Within GGA-PBEsol, randomly distributed substitutional F on Si sites in TiSi2 (titanium silicide) (space group Fddd) (4% of Si sites, equivalent to 2.9 per 100 total lattice sites) is found to have a shortest F–F distance of 2.27 Å, a minimum interatomic distance r_min for F-Ti pairs of 2.07 Å, a minimum interatomic distance r_min for F-Si pairs of 2.56 Å, a shortest Ti–Ti distance of 2.93 Å, a minimum interatomic distance r_min for Ti-Si pairs of 2.46 Å and a shortest Si–Si distance of 2.38 Å.

Randomly distributed substitutional F on N sites in ZrN (zirconium nitride) (space group Fm-3m) (24% of N sites, equivalent to 12.0 per 100 total lattice sites) was studied in GGA-PBEsol (remark: many defects may have changed form on relaxing), where its shortest F–F distance equals 2.19 Å, its minimum interatomic distance r_min for F-N pairs equals 2.37 Å, its minimum interatomic distance r_min for F-Zr pairs equals 2.03 Å, its shortest N–N distance equals 3.04 Å, its minimum interatomic distance r_min for N-Zr pairs equals 2.05 Å and its shortest Zr–Zr distance equals 2.84 Å.